Simulation summary

With optB88-vdW, we obtain for a sheet of ZrSeTe in P3m1 (1 layer) a density of states within about 0.2 eV of the Fermi level of 0.250 states/eV per atom.
With DFT (PBEsol), we obtain for a (001) thin film of VNi₂ (around 8 angstroms thick, outermost nickel swapped out for silver) a density of states within about 0.2 eV of the Fermi level of 0.861 states/eV per atom.